Calculated properties

With DFT (PBEsol), we obtain for Ag segregated at the Σ5 (310)[001] symmetric tilt grain boundary in fcc Cu (one solute atom per 0.81 nm²) (remark: only its sign in r2SCAN was checked against measurements) a change in ideal work of separation per segregant atom, Rice-Wang thermodynamic model, segregant at its most favourable site on either fracture surface (negative if embrittling) of -0.01 eV.
Calculations on an O atom (neighbours Ga at 1.82 Å (which has 4 O), Zn at 1.89 Å (3 O), In at 2.17 Å (6 O)) in amorphous form of InGaZnO<sub>4</sub> (defect-free, quenched sample 3, 1 eV broadening, energy scale calibrated to ZnO's measured peak) with r2SCAN with half a core hole (remark: not checked against measurements; a learned potential made the glass) yield a peak absorption cross section at the oxygen K edge (1st peak out of 3) of 1.04 Mb, a σ<sub>peak</sub> (O K-edge, 2nd of 3 peaks) of 1.27 Mb and a peak absorption cross section σ<sub>peak</sub> at the oxygen K edge (3rd peak out of 3) of 0.50 Mb.
Calculations on an In atom (bonded to 6 O at 2.10 to 2.37 Å) in amorphous mixed oxide of indium, gallium and zinc in the atomic proportions 3:1:2 (defect-free, quenched sample 2) with r2SCAN with semicore states (remark: such values missed their lab check, which had only other elements; a learned potential made the glass) yield a C_Q(¹¹⁵In) of -260 MHz.
Calculations on CoCp adsorbed on Si-terminated CoSi2(111) with rev-vdW-DF2 (remark: this method missed its lab check) yield a formation energy relative to Co(s), CH<sub>4</sub>(g) and H<sub>2</sub>(g) of 4.06 eV.
With r2SCAN+rVV10, we obtain for an inhibitor layer of butylphosphonic acid (bound by BuPO3H2 + OH* → PC4H10O3* + H2O) on amorphous Al<sub>2</sub>O<sub>3</sub> with 7.2 OH/nm² (1.11 nm² cell) (remark: this method missed its lab check on layers' densities and losses; one patch of a glass that a learned potential made; the slab has a lower form) a ΔE<sub>rxn</sub> per added molecule, 5.4 → 6.3 nm⁻² of 3.89 eV.
Calculations on the etch step (*Si)3SiCl + HCl(g) → (*Si)2SiCl2 + *SiH (HCl breaking the Si-Si back bond) on Si(111), with one H on each top Si atom (1.15 nm² cell) with r2SCAN+rVV10 (remark: not checked against measurements) yield a reactant adsorption energy before reaction (negative means binding) of -0.18 eV.
With ωB97X-D3(BJ), we obtain for gaseous SeOF2⁺ (doublet, cation of: difluorooxoselenium) a harm. freq. (mode 1/6, ascending) of 242 cm⁻¹, a harm. freq. (mode 2/6, ascending) of 285 cm⁻¹, a harm. freq. (mode 3/6, ascending) of 331 cm⁻¹, a harm. freq. (mode 4/6, ascending) of 743 cm⁻¹, a harm. freq. (mode 5/6, ascending) of 805 cm⁻¹ and a harm. freq. (mode 6/6, ascending) of 820 cm⁻¹.
With r2SCAN+rVV10, we obtain for the band of the bend of OH bonded to Si (mixed with the rock of CH3 bonded to N; the higher in wavenumber of 2 such; one mode per cell) at the reacting site after the step O-H* + SiMe3(NMe2) → O-SiMe2(NMe2)* + CH4 on amorphous SiO<sub>2</sub> with 4.1 OH/nm² (1.5 nm² cell) (remark: one small patch, and a learned potential made the glass; noisy force constants; the product may have lower forms) a contribution of the assigned motion to the band of 53 %.
Calculations on the reaction Mo(PhEt)2* + O* → Mo(PhEt)* + cyclo[C(CH2CH3)(O)CHCHCHCHCH]* on Mo(110) (PhEt: ethylbenzene) with optB88-vdW//rev-vdW-DF2 (remark: the same calculation in rev-vdW-DF2 missed its lab check; the path may rise further; only an estimate, as no saddle converged) yield a transition-state energy relative to the separately adsorbed reactants of 1.53 eV.
Calculations on gaseous IrCl2I with r2SCAN-D4//ωB97X-D3(BJ) (remark: the singlet is spin-contaminated, so the true gap may be twice this; strong spin-orbit coupling is left out) yield a spin-state splitting (singlet minus triplet) of 25.7 kJ/mol.
With RPBE//r2SCAN+rVV10, we obtain for the reaction N-H* + SiH2(NEt2)2 → N-SiH(NEt2)2* + H2 (first ligand exchange) on β-Si<sub>3</sub>N<sub>4</sub>(0001) with respective NH<sub>2</sub> and NH surface densities of 6.0 and 6.0 nm⁻² (1.50 nm² cell) (remark: r2SCAN+rVV10 missed its lab check on barriers) an energy barrier relative to the adsorbed reactants of 1.74 eV, a transition state energy E<sub>TS</sub> referenced to the non-interacting reactants of 2.30 eV, an activation barrier for the reverse reaction, starting from the adsorbed products of 1.78 eV and a maximum rise in energy from any state to a later one on the full reaction and desorption profile of 2.30 eV.
Calculations on a cluster of 6 Ir atoms on a MoS<sub>2</sub> monolayer (lowest form found, unreacted with the surface) with rev-vdW-DF2 (remark: the same calculation in r2SCAN+rVV10 missed its lab check) yield a binding energy per atom relative to isolated adatoms (positive = bound) of 1.64 eV, a per-atom energy with the bulk metal as zero of 2.62 eV and a binding energy per atom relative to free atoms (positive = bound) of 5.09 eV.